DFT results

Task: estimate the PBE0-D3(BJ)//ωB97X-D3(BJ) result for the gas-phase dissociation CH2ClI → CHClI + H (remark: not checked against measurements).
Answer: bond dissociation energy at 0 K 3.90 eV

Q: What does DFT-r2SCAN give for a Ga atom (bonded to 4 O; 3.98 Å from the defect) at interstitial H (charge -1; as a hydroxyl; nearest metals In at 2.5 Å, In at 2.7 Å, In at 2.7 Å, In at 2.7 Å and In at 2.8 Å) in amorphous In-Ga mixed oxide with a molar In-to-Ga ratio of 3:1 (remark: not checked against measurements; a learned potential made the glass; it may ionize in a larger cell; metals trap two of the electrons, and in HSE06 such forms are almost never as stable as charge +1; without the cell's charged background, about 0.2 eV higher per unit of positive charge; with the core hole its sign may differ)?
A: The Ga 1s binding energy shift in the initial-state approximation, relative to the Ga mean in the pristine film is -0.27 eV and the defect-induced initial-state shift in the Ga 1s binding energy of the same atom is -0.03 eV.

Task: estimate the r2SCAN ΔSCF on r2SCAN+rVV10 geometries result for an F atom (bonded to S, and to Al of the surface) of intact adsorbed SF6 on bare α-Al2O3(0001) (coverage 0.73 per nm²) (remark: not checked against measurements).
Answer: F 1s initial-state shift vs. S-bound F in SF₆(g) 1.17 eV

Q: What does DFT (LDA) give for orthorhombic Pca2₁ Hf₀.₅Zr₀.₅O₂ (clamped to the polar phase's (111) plane at 0% biaxial strain, in its own lowest orientation, one quasi-random Hf16Zr16O64 cell) (remark: not checked against measurements)?
A: The pseudocubic short-axis length is 4.998 Å, the intermediate edge length of the pseudocubic cell is 5.014 Å and the length of the longest pseudocubic cell edge is 5.197 Å.

Task: estimate the r2SCAN ΔSCF on r2SCAN+rVV10 geometries result for a C atom (bonded to 2 H and O, and to Rh of the surface) of intact adsorbed HCHO on clean Rh(111) surface (coverage 1.01 per nm²).
Answer: BE(C 1s) relative to the Fermi edge with single-line experimental calibration 284.33 eV

Task: estimate the PBEsol on r2SCAN geometries result for F replacing N at the peak of the γ-surface path for a 1/2[1-10] displacement on (110) in titanium mononitride (TiN) [#225] (remark: not checked against measurements; the reference site may not be converged).
Answer: segregation energy at the site closest to the fault plane (negative = bound) -0.682 eV

Q: What does r2SCAN+rVV10 give for one Ar atom in amorphous phase of SiO₂ (at one cell's bottleneck, in a ring of 7 Si and 7 O atoms, centred 2.2 Å from the nearest atom of the undisturbed glass, closest contact Ar to O 2.57 Å, at the transition state) (remark: a learned potential made the glass)?
A: The highest harmonic normal-mode frequency of the gas species with the glass network fixed is 250 cm⁻¹ and the 2nd highest harmonic eigenfrequency of the guest with the glass immobilised is 190 cm⁻¹.

Task: estimate the r2SCAN+rVV10 result for a surface Si atom (bonded to 3 Si, and to C of the adsorbate; 0.4 Å below the adsorbate-free surface's top heavy atom) beside intact adsorbed CF3COOH on clean Si(100)-p(2×2) with buckled dimers (coverage 0.85 per nm²) (remark: at best metastable, as a reacted form is lower).
Answer: Si-Si bond length (min) 2.32 Å, largest bonded Si–Si distance 2.34 Å and Si(surface)-C(adsorbate) bond distance 1.99 Å

Q: What does CCSD(T)//ωB97X-D3(BJ) give for the gas-phase dissociative ionization e⁻ + Al(OiPr) → Al + OiPr⁺ (rearranged) + 2 e⁻ (remark: not checked against measurements)?
A: The thermochemical reaction threshold ΔE(0 K) is 10.82 eV.

Q: What does PBE0-D3(BJ) give for gaseous AlH3(NCMe) (NCMe: acetonitrile)?
A: The Al-H bond length (central atom to ligand) is 1.598 Å, the Al-N bond length (central atom to ligand) is 2.025 Å, the q(Al) of the central atom, IAO is 0.53 e and the q_Bader(Al), central atom is 2.28 e.

Q: What does DFT-HSE06 give for oxygen vacancy with incorporated nitrogen near the interface between amorphous Al₂O₃ and the amorphous InGaZn₄O₇ beneath it (1.9 Å into the amorphous Al2O3 from interface 1) (remark: one site in one model; a metastable level; this method missed its lab check)?
A: The (+1/0) charge transition level above the a-InGaZn₄O₇ VBM is 1.72 eV.

Q: What does DD-RSH-CAM give for In-site Ba (Ba_In) in bixbyite indium sesquioxide [#206] (on the 8a site with 6 O neighbours at a mean 2.18 Å) (remark: a lower state may be missing; the host's gap may be too wide; this method missed its lab check)?
A: The (+/3+) thermodynamic transition level above the valence band edge is 1.38 eV and the (+/3+) thermodynamic transition level below the conduction band edge is 2.30 eV.

Q: What does PBE0-D3(BJ) give for gaseous Ir(MeCp)(CO)2?
A: The minimum Ir-C distance from the central atom to a ligand is 1.841 Å, the longest Ir–C coordination distance at the Ir center is 2.279 Å, the q(Ir) of the central atom, IAO is 0.62 e and the q_Bader(Ir), central atom is 0.54 e.

Task: estimate the PBEsol + SOC + Landauer transport result for the Re/Rh interphase boundary with (0001)_hcp and (111)_fcc contact planes (listed from the bottom up, strained by up to 1.3%, close-packed rows parallel) (remark: the same calculation in r2SCAN missed its lab check; an idealized interface).
Answer: Sharvin-corrected specific resistance 1.68 fΩ m², average reflection probability R for electrons incident from the lower Re side 62.8 %, average reflection probability R for electrons incident from the upper Rh side 79.9 % and area-normalized Landauer conductance 0.4260 ×10¹⁵ S/m²

Task: estimate the HSE06 on r2SCAN geometries result for interstitial H at the intrinsic stacking fault on (111) in ZnTe [F-43m] (charge +1) (remark: not checked against measurements).
Answer: minimum segregation energy over sites in the planar fault, for the side of the polar fault on which the defect has the lower energy, negative if bound to the fault -0.019 eV

Q: What does r2SCAN-D4//ωB97X-D3(BJ) give for the gas-phase dissociation SnO(OH) → Sn(OH) + O (remark: not checked against measurements)?
A: The bond dissociation energy at 0 K is 3.72 eV.

Q: What does DD-r2SCAN give for O-site S (S_O) in monoclinic zirconium oxide [#14] (on the O site with 3 Zr neighbours at a mean 2.09 Å, net spin 0 μB at charge +6 and 1 μB at charge +5, in a metastable form at charge +5) (remark: it has rearranged away from the named sites; one charge is never the lowest (negative U); an unsure charge correction; from an extrapolated curve; such barriers missed their lab check, and real ones can be far lower)?
A: The classical electron capture barrier at charge +6 from the configuration coordinate diagram is 0.17 eV and the activation barrier for capture of an electron at charge +6, Marcus model is 0.10 eV.

Q: What does DFT-HSE06 give for interstitial O in a stack of amorphous SiO2 between Ru(0001) electrodes with 1.1 more O per nm² (3.5 Å inside the electrode from interface 1, 10.5×10¹³ per cm²) (remark: one site in one model; run without spin)?
A: The Bader effective charge of the O atom (negative = electrons gained) is -1.00 e.

Task: estimate the B3LYP-D4/C-PCM with 12 explicit outer waters result for [CeF₃(OH)(H₂O)₂]⁻ in aqueous solution (trigonal prismatic, doublet).
Answer: average Ce–F bond length 2.293 Å, average Ce–OH bond length 2.380 Å, average Ce–OH₂ bond length 2.716 Å, number of H-bonds donated by the solute to the outer waters 5 and number of H-bonds accepted from outer-shell waters 7

Q: What does PBEsol on r2SCAN+rVV10 geometries give for the Pt(111)/wz-GaN(0001)/Pt(111) heterostructure under short-circuit conditions (8 cation planes thick, fcc Pt strained to fit the film, abrupt single-domain model) (remark: not checked against measurements)?
A: The out-of-plane electric field in the film (negative when opposite to the polarization) is 0.4 MV/cm.

Q: What does r2SCAN-D4//ωB97X-D3(BJ) give for the gas-phase dissociative electron attachment e⁻ + In(OSiH3) → In + SiH3O⁻ (remark: not checked against measurements)?
A: The thermochemical reaction threshold ΔE(0 K) is 1.21 eV.

Task: estimate the transition-state theory on optB88-vdW//r2SCAN+rVV10 result for MoCl5 adsorbed on a full inhibitor layer of butylamine (bound by BuNH2 → C4H11N*; 1.7 per nm²), less one molecule per cell, on amorphous Si₃N₄ surface with 4.3 NH₂ nm⁻² and 4.3 NH nm⁻² (1.16 nm² cell, gas at 10 Pa) (remark: not checked against measurements; a better pose may have been missed; one patch of a glass that a learned potential made; the slab has a lower form; with estimated vibrations).
Answer: log10 of the equilibrium fractional coverage by the intact molecule at 400 °C, ignoring reactions -0.6

Q: What does optB88-vdW//rev-vdW-DF2 give for cyclo[CH(CH2CH3)CH2CH2CH2CH2] adsorbed on Al/Ni-terminated NiAl(110) (remark: the same calculation in rev-vdW-DF2 missed its lab check on binding energies)?
A: The G_ads (harmonic), 10 Pa, 200 °C is 0.55 eV, the G_ads (harmonic), 10 Pa, 300 °C is 0.79 eV and the G_ads (harmonic), 10 Pa, 400 °C is 1.04 eV.

Q: What does PBEsol ΔSCF on r2SCAN+rVV10 geometries give for a Br atom (bonded to Hf, and to Ru of the surface) of intact adsorbed HfBr4 on Ru(0001) with a quarter monolayer of atomic oxygen adsorbed at hcp hollows in a (2×2) arrangement (coverage 0.99 per nm²) (remark: not checked against measurements; partly dissociated, with a bond stretched by over 18%; a bond of the surface opens)?
A: The Br 3d5/2 binding energy shift relative to Br bonded to Hf in gas-phase HfBr₄ (work function of the adsorbate-free surface added) is -1.81 eV.

Task: estimate the optB88-vdW//rev-vdW-DF2 result for the reaction Al(C₂H₅)Cl₂* → AlCl₂* + C₂H₅* on Al-terminated γ-TiAl(110) (remark: this method puts whole depositions too far uphill).
Answer: ΔEr (each adsorbed species calculated separately) 0.31 eV

Task: estimate the DFT-r2SCAN result for an O atom (bonded to 1 In, 1 Ga and 1 Zn; 3.54 Å from the defect) at interstitial H (charge -1; as H on metal; nearest metals Ga at 1.6 Å, Zn at 2.1 Å, Ga at 3.2 Å, Zn at 3.4 Å and In at 3.7 Å) in amorphous InGaZnO₄ with a low mass density of 4.75 g cm⁻³ (remark: such values missed their lab check; a learned potential made the glass; usually not the lowest form at this charge).
Answer: oxygen-17 quadrupolar coupling C_Q 4.62 MHz and electric field gradient asymmetry parameter 0.62

Task: estimate the RPBE//rev-vdW-DF2 result for SiHOC(CH₃)(CHC(CH₃)(O))* → SiOC(CH₃)(CHC(CH₃)(O))* + H* on the Si-terminated IrSi(011) surface (b < a < c).
Answer: forward activation barrier from the adsorbed reactant 0.68 eV

Task: estimate the transition-state theory on rev-vdW-DF2//r2SCAN+rVV10 result for the reaction HfCp2Cl2 → Hf(C5H5)2Cl* + Cl* (HfCp2Cl2 = dichlorobis(cyclopentadienyl)hafnium) at a full inhibitor layer of aniline (bound by aniline → C6H6N* + ½ H2; 2.0 per nm²), less one molecule per cell, on clean W(110) surface (1.48 nm² cell, gas at 10 Pa) (remark: not checked against measurements; the product can fall back, so it assumes a further step that takes 1 s; with estimated vibrations).
Answer: lg(r_net / s⁻¹) per site, competing pathways excluded, T = 150 °C 3.3, lg(r_net / s⁻¹) per site, competing pathways excluded, T = 250 °C 1.7 and lg(r_net / s⁻¹) per site, competing pathways excluded, T = 350 °C -0.9

Q: What does ωB97M-V//ωB97X-D3(BJ) give for the gas-phase dissociative ionization e⁻ + Ru(iPrCp)2 → Ru(iPrCp) + iPrCp⁺ (rearranged) + 2 e⁻ (remark: not checked against measurements)?
A: The thermochemical reaction threshold ΔE(0 K) is 13.02 eV.

Task: estimate the r2SCAN on HSE06 geometries result for Zn-site Sn (Sn_Zn) in zinc(II) oxide (ZnO) (charge +1, spin 1/2, about C3v symmetry, nucleus: O with 4 Zn at 1.96 to 1.99 Å, 3.79 Å from the atom with the most spin, mean of 9 alike) (remark: probably depends on the cell's size).
Answer: nuclear quadrupole coupling constant of ¹⁷O -0.35 MHz and Voronoi atomic spin population ρ 0.009 electrons

Task: estimate the DFT-PBEsol result for a freestanding 0.4-nm-thick (110)-oriented thin film of cobalt monoaluminide (CoAl) [#221] (2 atomic layers, 300 K, current along [1-10]) (remark: not checked against measurements; functionals differ widely on its moments).
Answer: width-normalised ballistic conductance for a chemical potential shift of -0.2 eV 8.30 G₀/nm, width-normalised ballistic conductance for a chemical potential shift of -0.1 eV 7.58 G₀/nm, width-normalised ballistic conductance for a chemical potential shift of +0.1 eV 6.77 G₀/nm and width-normalised ballistic conductance for a chemical potential shift of +0.2 eV 5.98 G₀/nm

Q: What does LC-ωPBE-D3(BJ)/SMD//B3LYP-D4 give for the aqueous reaction SiF₂NH(SiH₂NH)₂ (ring cluster model of silicon nitride) + H₃O⁺ with acid hydrolysis of the Si–N bond at SiF₂-NH (3 further explicit waters, etchant at 1 mol/L, an alternative to the lowest path found, associative path) (remark: this method missed its lab check; rough, as a constrained structure stands in for a saddle; ωB97M-V's Si-N barriers are far below those from measured etch rates)?
A: The free energy of activation ΔG_act (25 °C, max. rise from reactants or any prior minimum) is 60.3 kJ mol⁻¹.